Hf2CoNi in No. 38 by r²SCAN (remark: metallic, and in good metals electrons carry most of the heat) -> bulk over shear modulus 3.68, longitudinal sound speed 4.14 km/s, transverse sound speed 1.85 km/s, mean sound speed 2.09 km/s, Debye temperature 248 K, minimum lattice thermal conductivity 0.69 W/(m K)
MoIrSi in No. 62 by r²SCAN (remark: metallic, and in good metals electrons carry most of the heat) -> bulk over shear modulus 2.02, longitudinal sound speed 6.07 km/s, transverse sound speed 3.32 km/s, mean sound speed 3.70 km/s, Debye temperature 455 K, minimum lattice thermal conductivity 1.2 W/(m K)